Simulation summary

a-InGaZnO4 with 6.9 surface OH sites per nm², band of the O-H stretch of OH bonded to Ga (one mode per cell) at the reacting site after the step O-H* + O-AlMe2* → (O)2AlMe* + CH4 (earlier: AlMe3 monomer binds at O-H and loses Me as CH4), 1.2 nm² supercell
functional: rev-vdW-DF2
remark: not checked against measurements; one small patch, and a learned potential made the glass; the product may have lower forms
IR intensity per cell with the field normal to the surface: 4.8 km/mol

α-cristobalite SiO2(101) slab bearing 4.9 single silanols (≡Si-OH) per square nanometer of surface, band of the Si-O stretch of O bonded to Hf and Si (mixed with the Hf-O stretch of O bonded to Hf and Si; one mode per cell) at the reacting site before the step O-HfI3* + H2O → O-HfI2(OH)* + HI (earlier: HfI4 binds at O-H and loses I as HI), 1.6 nm² supercell
functional: r2SCAN+rVV10
remark: not checked against measurements
IR intensity per cell with the field normal to the surface: 400 km/mol

hydroxyl-covered monoclinic ZrO2(001) with 7.5 bridged OH groups per nm², band of the bend of OH bonded to two Zr (the 2nd highest in wavenumber of 4 such; 4 modes per cell), 1.1 nm² supercell
functional: rev-vdW-DF2
remark: not checked against measurements
IR intensity per cell with the field normal to the surface: 79 km/mol

bare Ir(111), band of the rock of CH3 bonded to Si (mixed with the antisymmetric Si-C stretch of CH3 bonded to Si; the 2nd highest in wavenumber of 3 such; 2 modes per cell) at the reacting site before the step Cl* + SiMe3* → SiMe3Cl (earlier: SiMe3Cl dissociates at its bond to Cl), 1.0 nm² cell
functional: DFT (PBEsol)
remark: not checked against measurements
IR intensity per cell with the field normal to the surface: 0.0 km/mol

AlN(10-10), with one OH on each top Al and one H on each top N, band of the O-H stretch of weakly hydrogen-bonded OH bonded to Al (4 modes per cell) at the reacting site before the step O-H* + HfCl4 → O-HfCl3* + HCl, 0.9 nm² cell
functional: DFT (PBEsol)
remark: not checked against measurements; rough, from few k-points
IR intensity per cell summed over both in-plane directions: 690 km/mol

β-Si3N4(0001) covered with NH2 (6.0 nm⁻²) and NH (6.0 nm⁻²), band of the scissor of NH2 bonded to Si (the higher in wavenumber of 2 such; one mode per cell) at the reacting site after the step N-H* + N-Hf(NH2)3* → (N)2Hf(NH2)2* + NH3 (earlier: HfCl4 binds at N-H and loses Cl as HCl, then NH3 replaces the grafted group's Cl with NH2, releasing HCl (three times)), 1.5 nm² supercell
functional: rev-vdW-DF2
remark: not checked against measurements; the product may have lower forms
IR intensity per cell with the field normal to the surface: 5.8 km/mol

clean Mo(110), band of the wag of CH2 bonded to three Mo (one mode per cell) at the reacting site after the step Me* → CH2* + H* (earlier: Me is adsorbed alone), 1.1 nm² supercell
functional: DFT (PBEsol)
remark: not checked against measurements; the product may have lower forms
IR intensity per cell with the field normal to the surface: 0.0 km/mol

OH/H-terminated Ge(100)-(2×1) (one of each per dimer, all OH on the same side of the dimer row), band of the torsion of OH bonded to Ge (the higher in wavenumber of 2 such; one mode per cell) at the reacting site after the step O-H* + SiMe3(NMe2) → O-SiMe3* + HNMe2, 1.3 nm² supercell
functional: DFT (PBEsol)
remark: not checked against measurements; the product may have lower forms
IR intensity per cell with the field normal to the surface: 0.3 km/mol

otherwise H-terminated Si(001)-2×1, band of the twist of GeH2 bonded to two Ge (one mode per cell) at the reacting site after the step Ge2H6(g) → Ge2H5* + H* (at the two atoms of one dimer (bare Si and bare Ge)), 2.4 nm² supercell
functional: DFT (PBEsol)
remark: not checked against measurements; the product may have lower forms
IR intensity per cell with the field normal to the surface: 5.2 km/mol

HfO2(-111) (monoclinic, hydroxylated, terminal OH 2.3/nm², bridging OH 2.3/nm²), band of the antisymmetric Hf-O stretch of O bonded to two Hf (mixed with the bend of OH bonded to two Hf; one mode per cell) at the reacting site after the step O-H* + HfCp2Cl2 → O-Hf(C5H5)2Cl* + HCl, 1.3 nm² supercell
functional: r2SCAN+rVV10
remark: not checked against measurements; the product may have lower forms
IR intensity per cell with the field normal to the surface: 130 km/mol

hydroxylated α-Al2O3(1-102) surface with 4.1 terminal and 4.1 bridging OH groups per nm², band of the rock of CH3 bonded to Si (mixed with the antisymmetric Si-C stretch of CH3 bonded to Si; the 2nd highest in wavenumber of 3 such; 2 modes per cell) at the reacting site after the step O-H* + SiMe3(NMe2) → O-SiMe3* + HNMe2, 1.2 nm² supercell
functional: rev-vdW-DF2
remark: not checked against measurements; the product may have lower forms
IR intensity per cell with the field normal to the surface: 2.1 km/mol